Simulation summary

Li2 Pb1 Sn1 (Fm-3m)
functional: PBE
volume: 22 Å³ per atom

Au3 Pd1 Sm1 (Cm)
functional: r²SCAN
formation energy: -0.6 eV per atom

Ir3Au/Ru(0001) at −1% strain, 300 °C, 10000 Pa
functional: VASP (RPBE)
remark: counted from water less hydrogen
energy of adsorbed O: 1.05 eV

AcTe (Pm-3m)
functional: r2SCAN+rVV10
formation energy: -1.7 eV per atom

Mn3 Re1 Sb2 (P-4m2)
functional: r²SCAN
largest atomic moment: 3.93 μB
magnetisation: 0.49 T
size of the spin polarisation at Fermi level: 25 %
lead of parallel spins over the best other order: -52 meV per magnetic atom

N1 O2 V6 (P-31m)
functional: r²SCAN
calculated band gap: 0.0 eV

SnO:Na (N_Na = 10^17 cm⁻³, T_growth = 295 °C, anion share = 1)
functional: HSE (33% exact exchange) defect energies in mass action
log10 of the holes per cm³: 17.00
log10 of the solubility per cm³: 18.30
supersaturation: -0.177 eV

CuBr:Te (N_Te = 10^18 cm⁻³, T_growth = 250 °C, anion share = 0.6)
functional: VASP (PBEsol with hybrid band edges)
log10 of the holes per cm³: 15.33
acceptor level: 0.720 eV
log10 of the compensating charge per cm³: 19.56
log10 of the solubility per cm³: 16.31
supersaturation: 0.0933 eV

Ba4Pd9Ag4H2 (R-3m), no spin
functional: r²SCAN
formation energy: -0.4 eV per atom

BaSrScAlPo5 (Cmc21)
functional: r²SCAN
net magnetic moment: 0.0 μB per atom

C15 ScIr2 (Fd-3m)
functional: r²SCAN
net magnetic moment: 0.0 μB per atom

Pt3In/Re/Pd(111) at +0.5% strain, 150 °C
functional: RPBE
d-band centre: -2.73 eV
lowest exchange energy with the second layer: 0.47 eV
CO adsorption energy: -0.951 eV

(001) Al1 Pt2 Sr2 surface (Immm)
functional: PBE
surface energy: 0.5 J/m²

ilmenite-type CuVO3 (R-3)
functional: r2SCAN+U
density: 5.47 g/cm³
energy above competing phases: 7 meV/atom

Ba1 Lu4 Rh5 (P4/mmm)
functional: PBE
density: 11.04 g/cm³
energy above competing phases: 56 meV/atom
cohesive energy: 5.45 eV/atom
states at Fermi level: 0.47 per eV per atom

O3 Sb1 Y1 (R-3)
functional: HSE06+D3
formation energy: -2.5 eV per atom

Eu1 Rh6 Sb4 (P-6m2)
functional: r²SCAN
formation energy: -0.6 eV per atom

zircon (ZrSiO4)
functional: r2SCAN+rVV10
density: 4.66 g/cm³
energy above competing phases: -51 meV/atom
cohesive energy: 7.18 eV/atom
measured: density 4.68 g/cm³ (zircon (high))

(010) H1 Ni1 Zr1 surface (Cmcm), spin polarisation off
functional: r2SCAN+rVV10
surface energy: 1.9 J/m²

Sr2AsI (R-3m), interstitial H
functional: the study of a defect (r2SCAN+rVV10, against HSE06's band edges)
defect's formation energy in mid-gap, under the growth that favours it: 1.16 eV
formation energy of interstitial H⁺ at the valence-band top: 0.11 eV

Ba2InO3Cl (P4/nmm)
functional: HSE06
calculated least direct gap: 4.19 eV

Ag1 S6 Ta1 Ti2 (P-31m)
functional: r2SCAN+rVV10
volume: 19 Å³ per atom

Si: silicon with 2 Pt and 2 H added, structure eb4012
functional: our DFT code (PBEsol)
energy from the start: 0.05 eV

Al12 W1 (Im-3)
functional: r²SCAN
formation energy: -0.1 eV per atom

I5 La1 Mg1 (Cmcm), Te-on-I substitution (TeI)
functional: r2SCAN+rVV10, against HSE06's band edges
defect's donor level, below the conduction-band bottom: 2.16 eV
dopant acceptor level above the valence-band top: 1.01 eV
defect's deepest level, from the nearer band edge: 1.01 eV

(103) La1 Rh2 Si2 surface (I4/mmm)
functional: r2SCAN+rVV10
work function: 3.8 eV

K2SrBr4 (I-42d)
functional: HSE06
calculated least direct gap: 5.43 eV

F6 O12 Te5 (P-3)
functional: HSE06+D3
calculated band gap: 3.6 eV

HfO2: monoclinic HfO2 with 1 C and 4 H added, in charge state +2, structure 566aa5
functional: our DFT code (PBEsol)
energy from the start: -0.39 eV

Ag–1 at.% Sn alloy (200 nm grain size, Σ5(310) GBs)
functional: our DFT code (PBE) with saddles
activation energy of silver at the annealed coverage: 0.404 eV
segregation energy: -0.175 eV

ErAl3 (Pm-3m)
functional: r²SCAN
volume: 19 Å³ per atom

beryllium-doped CuAlS2 with a dopant concentration of 10^19.58 cm⁻³, grown at 720 °C with anion and copper shares of 1 and 0.95 respectively
functional: VASP (PBEsol)
log10 of the holes per cm³: 20.55
log10 of the compensating charge per cm³: 16.84
supersaturation: -0.219 eV